With PBE+D3(BJ), we obtain for Bi3Te2Se (P3m1) (-1.6% (0001) biaxial strain) an out-of-plane strain ε⊥ for the (0001) orientation of 1.832 %.
With r²SCAN, we obtain for beta-NaS (+1% (0001) biaxial strain) an out-of-plane strain ε⊥ for the (0001) orientation of -0.413 %.
Calculations on ordered MoS0.25Se1.75 (P3m1) (-0.5% (0001) biaxial strain) with PBE+D3(BJ) yield an out-of-plane strain ε⊥ for the (0001) orientation of 0.204 %.
Calculations on Pb4GeSeTe4 (R3m) (+1.6% (0001) biaxial strain) with GGA-PBEsol yield an out-of-plane strain ε⊥ for the (0001) orientation of -1.694 %.
Calculations on RbC8 (P6/mmm) (+1% (0001) biaxial strain) with GGA-PBEsol (remark: doubtful) yield an out-of-plane strain ε⊥ for the (0001) orientation of -0.915 %.
Calculations on FeCrO3 (R3c) (+1% (0001) biaxial strain) with GGA-PBE yield an out-of-plane strain ε⊥ for the (0001) orientation of -0.991 %.
Calculations on PtSrSb (P-6m2) (-0.75% (0001) biaxial strain) with GGA-PBEsol yield an out-of-plane strain ε⊥ for the (0001) orientation of 0.896 %.
With r2SCAN+D3(BJ), we obtain for CdPSe3 (R-3) (-2% (0001) biaxial strain) an out-of-plane strain ε⊥ for the (0001) orientation of 1.350 %.
With r²SCAN, we obtain for Ga6N3P2As (P3m1) (+1.2% biaxial strain in the (0001) plane) an out-of-plane strain ε⊥ for the (0001) orientation of -0.559 %.
With GGA-PBE, we obtain for GaScYN3 (P3m1) (-3% (0001) biaxial strain) an out-of-plane strain ε⊥ for the (0001) orientation of 1.467 %.
Calculations on CoFe4 (R-3m) (-1.2% (0001) biaxial strain) with GGA-PBEsol (remark: doubtful) yield an out-of-plane strain ε⊥ for the (0001) orientation of 0.528 %.
With PBE+D3(BJ), we obtain for ordered InSe0.75S0.25 (P3m1) (-2.4% (0001) biaxial strain) an out-of-plane strain ε⊥ for the (0001) orientation of 1.796 %.
With GGA-PBEsol, we obtain for HfTiSi (P6_3/mmc) (-1.2% (0001) biaxial strain) an out-of-plane strain ε⊥ for the (0001) orientation of 0.840 %.
With GGA-PBE, we obtain for Cd3S2Se (P3m1) (+0.75% (0001) biaxial strain) an out-of-plane strain ε⊥ for the (0001) orientation of -0.647 %.
With GGA-PBEsol, we obtain for CrTiC2 (R-3m) (+1.5% (0001) biaxial strain) an out-of-plane strain ε⊥ for the (0001) orientation of -0.934 %.
With GGA-PBE, we obtain for ordered Al0.5In1.5O3 (R3) (-1.6% (0001) biaxial strain) an out-of-plane strain ε⊥ for the (0001) orientation of 1.419 %.
With PBE+D3(BJ), we obtain for BiTe (P-3m1) (+2.4% (0001) biaxial strain) an out-of-plane strain ε⊥ for the (0001) orientation of -2.710 %.
Calculations on PbSbAsO6 (P312) (-2.4% (0001) biaxial strain) with GGA-PBEsol yield an out-of-plane strain ε⊥ for the (0001) orientation of 2.535 %.
With GGA-PBE, we obtain for ordered Cd0.5Zn0.5Te (P3m1) (-1% (0001) biaxial strain) an out-of-plane strain ε⊥ for the (0001) orientation of 0.609 %.
With PBE+D3(BJ), we obtain for ordered NbS1.5Se0.5 (P3m1) (-2% (0001) biaxial strain) an out-of-plane strain ε⊥ for the (0001) orientation of 0.823 %.
With GGA-PBEsol, we obtain for ordered Mg0.5Zn0.5Se (P3m1) (-0.8% (0001) biaxial strain) an out-of-plane strain ε⊥ for the (0001) orientation of 0.615 %.
With GGA-PBE, we obtain for CoRh7Ru6 (P3m1) (+2% (0001) biaxial strain) an out-of-plane strain ε⊥ for the (0001) orientation of -1.268 %.
Calculations on HgCd2S2Se (P3m1) (-0.8% (0001) biaxial strain) with GGA-PBE yield an out-of-plane strain ε⊥ for the (0001) orientation of 0.675 %.
With GGA-PBE, we obtain for AlGa2PAs2 (P3m1) (-0.5% (0001) biaxial strain) an out-of-plane strain ε⊥ for the (0001) orientation of 0.222 %.
Calculations on Mn5Si3 (P6_3/mcm) (-1.5% (0001) biaxial strain) with GGA-PBEsol yield an out-of-plane strain ε⊥ for the (0001) orientation of 1.080 %.
With r²SCAN, we obtain for AlN (+3% (0001) biaxial strain) an out-of-plane strain ε⊥ for the (0001) orientation of -1.790 %.
With GGA-PBE, we obtain for ordered Mg0.5Zn0.5O (R-3m) (+2% (0001) biaxial strain) an out-of-plane strain ε⊥ for the (0001) orientation of -1.144 %.
With r²SCAN, we obtain for Mg3Sr (P6_3/mmc) (+0.75% (0001) biaxial strain) an out-of-plane strain ε⊥ for the (0001) orientation of -0.427 %.
Calculations on Pb4SSe2Te (R3m) (+1% (0001) biaxial strain) with GGA-PBE yield an out-of-plane strain ε⊥ for the (0001) orientation of -1.022 %.
With rVV10, we obtain for Ge2C3 (R3m) (-1% (0001) biaxial strain) an out-of-plane strain ε⊥ for the (0001) orientation of 0.227 %.
With GGA-PBE, we obtain for TaSiC2 (P3m1) (+1% (0001) biaxial strain) an out-of-plane strain ε⊥ for the (0001) orientation of -0.573 %.
Calculations on MoTaS4 (P-6m2) (-1.2% (0001) biaxial strain) with PBE+D3(BJ) yield an out-of-plane strain ε⊥ for the (0001) orientation of 0.317 %.